{"formula": "clean amorphous InGaZnO₄", "case": "N atom (bonded to 2 C and In, and to Zn of the surface) of intact adsorbed In(NMe2)3, adsorbed at an areal density of 0.86/nm²", "xc": "HSE06 ΔSCF on r2SCAN+rVV10 geometries", "remark": "its lab check passed, but had no case like this; one small patch, and a learned potential made the glass", "binding energy E_b of the nitrogen 1s level with respect to the vacuum level of the surface without adsorbates (calibrated to one measured line) [eV]": 404.52}
{"formula": "SiO₂ (amorphous, dried, strained and exposed Si, free OH: 1.4/nm²)", "case": "C atom (in C5H7O2; bonded to H and 2 C) of reacted acetylacetone (enol) (split into C5H7O2 (on Si) and H (on O)), adsorbed at an areal density of 0.69/nm²", "xc": "r2SCAN ΔSCF on r2SCAN+rVV10 geometries", "remark": "its lab check passed, but had no case like this; one small patch, and a learned potential made the glass; the surface is metastable, as it has a lower form; other products may be lower", "binding energy E_b of the carbon 1s level with respect to the vacuum level of the surface without adsorbates (calibrated to one measured line) [eV]": 290.95}